## Sc2Se3 (scandium sesquiselenide) (C2/c), Sc-site Pb (site 1 of 2), 1 of 12 replaced
r²SCAN+rVV10 results
remark: doubtful: it includes the strain energy of another functional's geometry
substitution energy E_sub: 4.85 eV

## lithium niobite (LiNbO2), Li-site Au, 1 of 8 replaced
DFT-LDA results
remark: doubtful: it includes the strain energy of another functional's geometry
substitution energy E_sub: 7.23 eV